DFT results

Y2GaSe (space group Cmcm); r²SCAN; net spin moment 0.00 μ_B/atom
TiMo7(P2O7)8 (space group P-1, No. 2); r2SCAN+U; net spin moment 0.17 μ_B/atom